{"compound": "PdNi2Al", "space_group": "P4/mmm", "system": "at 7.5 GPa", "method": "EAM (force field)", "remark": "without LO-TO splitting", "highest phonon wavenumber at q = 0 (without LO–TO splitting) [cm-1]": 332}
{"compound": "Sc2CuAgSn2S6", "space_group": "Cm", "system": "+2% uniaxial deformation along [100]", "method": "r2SCAN meta-GGA", "maximum distance from Cu to its first-shell neighbors [Å]": 2.383, "mean transverse strain ε_trans [%]": -0.323}
{"compound": "LaY3Te4F4", "space_group": "P2/m", "method": "HSE06 hybrid DFT", "formation energy from the elements [eV/atom]": -2.75}
{"compound": "LaGaSe2", "space_group": "Pmc21", "method": "r2SCAN meta-GGA", "formation energy from the elements [eV/atom]": -1.59}
{"compound": "ordered Ga0.25Al0.75P0.25Sb0.75", "space_group": "Cm", "method": "r2SCAN meta-GGA", "volume per atom [Å3/atom]": 26.9}
{"compound": "Mg2Pb3S3Se2", "space_group": "R-3m", "system": "+2% biaxial strain in the (10-10) plane", "method": "r2SCAN meta-GGA", "volume per atom [Å3/atom]": 24.7}
{"compound": "CaZnSi2", "space_group": "R-3m", "method": "r2SCAN+D3(BJ)+SOC", "volume per atom [Å3/atom]": 19.2}
{"compound": "Cr3Bi2", "space_group": "R-3m", "method": "PBEsol+DMFT", "maximum PM-phase persistent d-shell moment [μ_B]": 0.233, "highest instantaneous on-site magnetic moment of the d electrons [μ_B]": 2.013, "quasiparticle mass renormalization": 1.285}
{"compound": "ordered Ba0.5Ca0.5SnO3", "space_group": "Imm2", "method": "DFT (PBEsol)", "volume per atom [Å3/atom]": 13.3}
{"compound": "Y2In2GaN5", "space_group": "R-3m", "system": "-0.75% (10-10) biaxial strain", "method": "HSE06 hybrid DFT", "computed E_g^dir [eV]": 2.507, "strain energy [meV/atom]": 1.310, "mean in-plane normal stress in the tension-positive convention [GPa]": -2.295}
{"compound": "HfAu4Ga", "space_group": "Cmmm", "method": "PET-MAD-S 1.6 (machine-learned potential)", "volume per atom [Å3/atom]": 17.7}
{"compound": "In2Bi2Se5", "space_group": "P-3m1", "system": "-1.5% (0001) biaxial strain", "method": "rVV10", "remark": "without LO-TO splitting", "highest phonon wavenumber at q = 0 (without LO–TO splitting) [cm-1]": 163}
{"compound": "CrAl", "space_group": "Pm-3m", "method": "DFT (PBEsol)", "remark": "not the ground state", "density of states within about 0.2 eV of the Fermi energy [states/eV per atom]": 0.529, "⟨v_F⟩ [10⁵ m/s]": 3.773, "spin polarization near the Fermi level [%]": -22.63, "largest atomic spin magnetic moment [μ_B]": 2.295}
{"compound": "Co4CuAgAl2", "space_group": "Cmmm", "method": "HISS", "computed E_gap [eV]": 0.00}
{"compound": "ZrTiAgIn", "space_group": "P4mm", "method": "MACE-MPA-0 (machine-learned potential)", "formation energy from the elements [eV/atom]": -0.10}
{"compound": "InGaB2N4", "space_group": "Amm2", "method": "DD-RSH-CAM", "computed E_g^dir [eV]": 3.549}